Calculated properties

Formula, Case, Method, Remark, Result
"H-doped In2O3 (Ia-3, 4.17% of O sites substituted, 1.9×10²¹ cm⁻³)", "periodic array of neutral dopants, at the undoped r2SCAN lattice, no spin-orbit coupling", HSE06 on r²SCAN geometries, not checked against measurements, "Fermi velocity relative to that of the undoped band, corrected for supercell zone folding 0.86; retained spectral weight (unfolded band, Fermi surface) 82 %; proportion of the band's wavefunction weight on H sites at E = E_F 1.0 %; site-projected band weight at the Fermi surface (replaced atom, before doping) 2.0 %"
In2O3 (Ia-3) with Ti on 6.25% of the In sites (1.9×10²¹ cm⁻³), "periodic array of neutral dopants, site beside 6 O, at the undoped r2SCAN lattice, site symmetry 2, no spin-orbit coupling", LAK on r²SCAN geometries, "not checked against measurements; another form is close in energy, and other methods may prefer it; the mass is rough, as the band is strongly mixed", "Fermi velocity relative to that of the undoped band, corrected for supercell zone folding 0.72"
"7.6×10²⁰ cm⁻³ Bi-doped SiC (polytype 3C, F-43m, Si-site dopant fraction 1.56%)", "periodic array of neutral dopants, at the undoped r2SCAN lattice, no spin-orbit coupling", DFT (r2SCAN), not checked against measurements, "Fermi velocity relative to that of the undoped band, corrected for supercell zone folding 0.99; retained spectral weight (unfolded band, Fermi surface) 99 %; proportion of the band's wavefunction weight on Bi sites at E = E_F 2.8 %; site-projected band weight at the Fermi surface (replaced atom, before doping) 1.1 %"
heavily doped Si (Fd-3m) with Sb substituting for 0.781% of the host atoms (3.9×10²⁰ cm⁻³), "periodic array of neutral dopants, at the undoped r2SCAN lattice, no spin-orbit coupling", TASK on r²SCAN geometries, not checked against measurements, "Fermi velocity relative to that of the undoped band, corrected for supercell zone folding 1; retained spectral weight (unfolded band, Fermi surface) 96 %; proportion of the band's wavefunction weight on Sb sites at E = E_F 3.4 %; site-projected band weight at the Fermi surface (replaced atom, before doping) 0.8 %"